Computed values

Formula & Space group & Theory & Remark & Formation energy [eV/atom] & experimental value \\
\hline
AsI$_6$K$_2$Tl & R3 & r2SCAN+D4 & - & -1.08 & - \\
Cd$_2$OS & Pnma & DFT-r2SCAN & - & -0.94 & - \\
In$_3$Ni$_3$Rh$_3$ScY$_2$ & Imm2 & DFT (LDA) & doubtful: it includes the strain energy of another functional's geometry & -0.55 & - \\
Co$_3$Ni$_2$Pt$_3$ & Fmmm & N12 & - & -0.06 & - \\
CuKTe & P6$_3$/mmc & DFT-PBEsol & - & -0.55 & - \\
Na$_2$UO$_4$ (sodium monouranate) & I4/mmm & DFT-r2SCAN & - & -2.73 & Na2UO4 (rhomb): formation enthalpy -1889.5 kJ/mol (298 K) \\
AlPtRuZn & F$\bar{4}$3m & MACE-MPA-0 (machine-learned potential) & - & -0.62 & - \\
Sr2AuSi & Amm2 & DFT-r2SCAN & - & -0.62 & - \\
Ag$_2$NaO$_6$Pd$_3$ & P2/m & DFT-PBEsol & - & -0.52 & - \\
Ba3Y & Pmm2 & DFT (LDA) & - & 0.18 & - \\
RhPt2Zn4 & I4/mmm & DFT-HSE06 & doubtful: it includes the strain energy of another functional's geometry & -0.59 & - \\
HfW2TiO8 & Imm2 & DFT-r2SCAN & - & -2.68 & - \\
BaCa$_3$SrTe$_5$ & Cm & BEEF-vdW & - & -1.72 & - \\
Mo$_3$S$_2$Se$_3$Te & P1 & DFT-r2SCAN & doubtful: it includes the strain energy of another functional's geometry & -0.60 & - \\
CdGeK$_2$S$_4$ & I$\bar{4}$ & DFT-r2SCAN & - & -1.03 & - \\
CsPSSe$_2$ & Immm & DFT (LDA) & - & -0.62 & - \\